DFT results

LaCoSi2 (space group Cmcm) by r²SCAN => DOS within ~0.2 eV of E_F 0.474 states/eV per atom, spin polarisation near the Fermi level 13.56 %, max. atomic spin moment m_s 0.821 μ_B
rock salt niobium carbide, [110], [001] shear strain component = +3.38% by MS2 (remark: doubtful: the differences between the cells may be largely numerical noise or rounding) => DOS within ~0.2 eV of E_F 0.352 states/eV per atom, mean Fermi speed 8.275 10⁵ m/s
tetragonal IrPt4Al5 (space group P4/mmm), using the IrCo4Al5 cell parameters by HSEsol => DOS within ~0.2 eV of E_F 0.213 states/eV per atom
orthorhombic Ru3Pt (space group Imm2), using the Ru3Ni cell parameters by r²SCAN => DOS within ~0.2 eV of E_F 0.925 states/eV per atom, mean Fermi speed 4.435 10⁵ m/s, G_Hill 198.8 GPa, E_VRH 522.7 GPa, ν_VRH 0.315, longitudinal acoustic velocity (polycrystalline average) 6.757 km/s